Computed values

| Crystal | Case | Theory | Remark | Energy as two hydroxyls less that as the whole molecule [eV] |
|---|---|---|---|---|
| one extra H2O molecule (intact or dissociated into two OH groups) in low-density a-InGaZnO4 (5.53 g/cm³) | at a site beside a void where it rests at charge 0 as two hydroxyls, with O bonded to Ga at 1.97 Å, Zn at 2.01 Å, and O bonded to Ga at 1.90 Å, Ga at 1.91 Å | r2SCAN meta-GGA | a learned potential made the glass; not checked against measurements, and a related check on crystals missed; one site in one model; includes a lasting rearrangement of the glass | -0.39 |